DFT results

C4MoW3 in P-6m2 | r2SCAN meta-GGA | ρ(300 K) 12 μΩ·cm
O6SeTe in Pnn2 | r2SCAN+D3(BJ) (remark: doubtful: it includes the strain energy of another functional's geometry) | E_mix (ref. TeO3 and SeO3, both Pnna) 5.793 meV atom⁻¹